Calculated properties

GFN1-xTB (tight binding) predicts that CuAg7 (P4/mmm) has a B0 of 110 GPa.

SevenNet-l3i5 (machine-learned potential) predicts that Cu3Pt2Ir (Pmmm) has a B0 of 219 GPa.

DFT (PBEsol) predicts that ordered HgS0.5Te0.5 (Pmc21) has a B0 of 49 GPa.

HSE12s predicts that Sn4PbO9 (C2) (remark: doubtful: the cell is unstable against strain in DFT) has a B0 of 92 GPa.

PET-MAD-S 1.6 (machine-learned potential) gives SnZr2 (P4/nmm) (keeping the Zr2Ge lattice) a B0 of 155 GPa.

PET-OMat-S (machine-learned potential) predicts that AuNi2CrN (P4/mmm) (remark: not the ground state) has a B0 of 170 GPa.

PET-OMAD-S+D3(BJ) (machine-learned potential) gives In3PAsSb (P3m1) a B0 of 56 GPa.

PET-MAD-S 1.6 (machine-learned potential) gives Bi2Pb2KRb (P3m1) a B0 of 18 GPa.

PET-OMat-S+D3(BJ) (machine-learned potential) predicts that In2Mg2Se3Te2 (P-3m1) has a B0 of 36 GPa.

DFT-LDA predicts that PS2 (P-3m1) has a B0 of 55 GPa.

HSE06 hybrid DFT gives IrTlS2 (P63/mmc) (keeping the CsIrS2 lattice) a B0 of 52 GPa.

DFT (PBEsol) gives AlNi6Ti5 (Immm) (keeping the Ti5Ru6Al lattice) a B0 of 114 GPa.

PET-OMat-S (machine-learned potential) predicts that Al4CuCo2Pt (R-3m) has a B0 of 156 GPa.

DFT (PBEsol) gives AlO (P41212) a B0 of 99 GPa.

PET-OMat-S (machine-learned potential) predicts that FePb2SbO6 (Fm-3m) (remark: not the ground state) has a B0 of 150 GPa.

SevenNet-0 (machine-learned potential) gives Au2U (Cmcm) (remark: doubtful: it relaxed to a cell whose proportions differ from the given one's by over 8%) a B0 of 95 GPa.